Simulation summary

Task: estimate the RPBE result for a Si dangling bond (backed by two Si and one Ge, a centre of the Pb family) near the interface of SiO₂ on biaxially strained Si₀.₅Ge₀.₅(001) (in-plane lattice constant of Si) (0.9 Å into the Si0.5Ge0.5 from interface 1, total charge 0, reaction: Si• + H2O → Si-OH + H) (remark: one path at one site in one model; the bonds that change differ from those named; the released atom ends up bonded, not free; may include a change elsewhere in the stack; not checked against measurements).
Answer: reverse barrier 1.04 eV

Task: estimate the r2SCAN+rVV10 result for the etch step *Ga + *OH + HBr(g) → *Ga-Br + H2O(g) (HBr turning OH into H2O) on (0001) surface of GaN with three quarters of the topmost gallium atoms capped by OH and the remainder by H₂O (surface area of 1.05 nm² per cell) (remark: not checked against measurements; a higher saddle may lie on the way; other bonds change too; the polar slab has an unscreened field; the saddle covers only a later part of the step; the saddle covers only part of the step; the saddle may be that of another motion; the surface is metastable, as it has a lower form).
Answer: reverse barrier height referenced to the adsorbed products 0.13 eV

Q: What does HISS give for an O3≡Si• dangling bond near the SiO₂/Si₀.₇₅Ge₀.₂₅(001) interface, with the Si₀.₇₅Ge₀.₂₅ pseudomorphically strained to Si (3.6 Å into the amorphous SiO2 from interface 2, total charge 0, reaction: Si-H + NH3 → Si-NH2 + H2) (remark: one path at one site in one model; an end point may not be fully relaxed; the products have a lower arrangement; not checked against measurements)?
A: The reverse barrier is 1.83 eV.

Q: What does hybrid DFT (HSE06) give for a Si dangling bond with threefold C back-bonding near the nitrided SiO₂/4H-SiC interfaces on the polar c-plane faces (0.7 Å into the 4H-SiC from interface 1, the Si face, (0001), of 4H-SiC against nitrided SiO2, total charge -1, reaction: Si-H → bare Si + H in a nearby bond) (remark: one path at one site in one model; this method missed its lab check)?
A: The reverse barrier is 0.04 eV.

Task: estimate the HISS result for a Si dangling bond (backed by two Si and one O) near the interface of Al-doped HfO2/SiO2 on Si(001) (0.4 Å into the Si from interface 4, the lower (001) face of Si against SiO2, total charge 0, reaction: Si• + H2 → Si-H + H) (remark: one path at one site in one model; the released atom ends up bonded, not free; an end point may not be fully relaxed; the same calculation in HSE06 missed its lab check).
Answer: reverse barrier 0.97 eV

Q: What does DFT (r2SCAN) give for an O3≡Ge• dangling bond near the GeO₂/Ge(001) interface (3.7 Å into the amorphous GeO2 from interface 2, total charge 0, reaction: Ge• + H2O → Ge-OH + H) (remark: one path at one site in one model; the released atom ends up bonded, not free; not checked against measurements)?
A: The reverse barrier is 1.56 eV.

Q: What does rev-vdW-DF2//r2SCAN+rVV10 give for the etch step (*O)2SiF(OH) + HF(g) + HF(g) → (*O)2SiF2 + HF(g) + H2O(g) (HF replacing OH, with a second HF as the proton's relay) on a-SiO₂ with 4.1 OH/nm² (initial bond lengths at one Si site: Si–F 1.59 Å, Si–O 1.59, 1.61, 1.63 Å, cell area 1.45 nm²) (remark: r2SCAN+rVV10 missed its lab check on barriers; one patch of a glass that a learned potential made; one site of one small amorphous model; the reference surface relaxed to a lower form; the surface is metastable, as it has a lower form)?
A: The energy barrier of the back reaction from an intermediate is 0.68 eV.

Q: What does RPBE//r2SCAN+rVV10 give for the etch step (*N)2(*NH)SiF + HCl(g) → (*N)(*NH)SiClF + *NH (HCl breaking the Si-N back bond (to *N)) on β-Si3N4(0001) with 6.0 NH2 and 6.0 NH per nm² (1.50 nm² cell) (remark: r2SCAN+rVV10 missed its lab check on barriers; a higher saddle may lie on the way; the saddle covers only a later part of the step; the saddle covers only part of the step)?
A: The reverse barrier is 0.20 eV.

Q: What does RPBE give for V_O defect in the interface region of a-HfO₂ on a-SiO₂, interface model 2 (0.3 Å into the amorphous HfO2 from interface 1, total charge 0, reaction: the O vacancy + H2 → 2 H on its cations) (remark: one path at one site in one model; the H2 is bound to the site; may include a change elsewhere in the stack; a doubtful saddle; no saddle lies above both ends; not checked against measurements)?
A: The reverse barrier is 1.00 eV.

Q: What does r2SCAN+rVV10 give for the reaction BH3(g) → BH2* + H* (dissociative adsorption) at the two atoms of one dimer (bare Si and bare Si) on otherwise Br-saturated Si(001)(2×1) (A = 2.36 nm² per surface cell) (remark: this method missed its lab check on barriers; a higher saddle may lie on the way; the saddle covers only a later part of the step; the saddle covers only part of the step)?
A: The reverse barrier is 0.05 eV.

Task: estimate the hybrid DFT (HSE06) result for a near-interface O vacancy in interface model 3 of SiO₂ on Si(001) (0.9 Å into the Si from interface 1, total charge 0, reaction: Si-Si + H2O → Si-OH + H-Si) (remark: one path at one site in one model; the bonds that change differ from those named; not checked against measurements).
Answer: reverse barrier 1.40 eV

Q: What does RPBE//r2SCAN+rVV10 give for the etch step (*Ge)2GeBr2 + H2O(g) → (*Ge)GeBr2(OH) + *GeH (H2O breaking the Ge-Ge back bond; once the site has reacted with 1 Br2) on Ge(111), with one Br on each top Ge atom (1.25 nm² cell) (remark: r2SCAN+rVV10 missed its lab check on barriers; a barrierless path may exist; a higher saddle may lie on the way; an adsorbed atom starts beneath the surface; includes the strain of a crowded layer; other bonds change too; the saddle covers only a later part of the step; the saddle covers only part of the step)?
A: The reverse barrier is 1.38 eV.

Q: What does HSE06-D3(BJ)//r2SCAN+rVV10 give for the ligand transfer Cl* + CF3COOH → CF3COO* + HCl, which hands CF3COO to a top Hf atom (originally bonded to 4 O and 3 Cl) on chlorinated m-HfO₂(-111) with 9.2 Cl/nm² (surface area of 1.31 nm² per cell) (remark: r2SCAN+rVV10 missed its lab check on barriers; a far lower form of the product probably exists; a lower path may exist; includes the strain of a crowded layer)?
A: The reverse barrier height referenced to the adsorbed products is 1.04 eV.

Task: estimate the RPBE//r2SCAN+rVV10 result for the reaction OH* + H* → O* + H2(g) (elimination from an adsorbed fragment; the group's H leaves with the other site's H) at two bonded surface atoms (In-OH and N-H) on otherwise adsorbate-free InN(10-10) surface (A = 1.61 nm² per surface cell) (remark: not checked against measurements; a spin crossing wasn't calculated; its electronic state is in doubt; the path's product lies well above the lowest; the surface rearranged as it relaxed).
Answer: E_b,rev referenced to the adsorbed products 0.34 eV

Task: estimate the rev-vdW-DF2//r2SCAN+rVV10 result for the etch step Cl(g) → Cl (on its neighbour Si), with none of the surface's bonds parted (the first reaction of Cl• near the Si-Si back bond of (*Ge)(*GeCl)(*Si)SiCl) on 2×1-reconstructed Si₀.₅Ge₀.₅(100) surface, one Cl per dimer atom (surface area of 1.22 nm² per cell) (remark: r2SCAN+rVV10 missed its lab check on barriers; another bond may react more easily; its electronic state is in doubt; one random arrangement of the alloy; semilocal DFT tends to lower or remove radicals' barriers; the etchant has already bound at the start; the saddle covers only part of the step; the saddle may be that of another motion).
Answer: reverse barrier 0.02 eV

Q: What does hybrid DFT (HSE06) give for an As DB with one Al, one Ga and one In back bond near the Al₂O₃/As-terminated In₀.₅Ga₀.₅As(001) interface (1.1 Å into the In0.5Ga0.5As from interface 1, the upper As-terminated (001) face of In0.5Ga0.5As against Al2O3, total charge 0, reaction: As-H + H2O → As-OH + H2) (remark: one path at one site in one model; an end point may not be fully relaxed; may include a change elsewhere in the stack; more than one step, with one saddle converged; the path dips below its end; not checked against measurements)?
A: The reverse barrier is 0.53 eV.

Task: estimate the r2SCAN+rVV10 result for the reaction AlMe3 → AlMe2* + Me* (dissociative adsorption) on rutile TiO₂(110), clean surface (A = 1.15 nm² per surface cell) (remark: this method missed its lab check on barriers; a barrierless path may exist; other bonds change too; sensitive to the slab's thickness).
Answer: reverse barrier 0.35 eV